Simulation summary

DD-PBE0 on HSE06 geometries run on germanium, mercury substitutional, at the measured lattice, charge 0, spin 1, about C3v symmetry, nucleus: Ge with 4 Ge at 2.44 to 2.46 Å, 4.01 Å from the atom with the most spin, mean of 6 alike (remark: the ground state is unsure; probably depends on the cell's size; sensitive to the k-mesh; the isotropic part lacks core polarization) finished: isotropic ⁷³Ge hyperfine constant = -0.63 MHz, anisotropic ⁷³Ge hyperfine coupling constant b (A∥ = a + 2b) = -0.88 MHz